Computed values

According to r²SCAN, Zn₂Ti₃ in #139 (remark: metallic, and in good metals electrons carry most of the heat) has a K/μ of 3.05, a vl of 5.26 km/s, a S-wave velocity VS of 2.51 km/s, an average sound speed v_avg of 2.82 km/s, a θD of 335 K and a lower limit of lattice thermal conductivity of 0.91 W/(m K).
At the r²SCAN level, Ni₂MgLa₃ in #123 (remark: metallic, and in good metals electrons carry most of the heat) shows a K/μ of 3.55, a vl of 3.31 km/s, a S-wave velocity VS of 1.50 km/s, an average sound speed v_avg of 1.69 km/s, a θD of 171 K and a lower limit of lattice thermal conductivity of 0.41 W/(m K).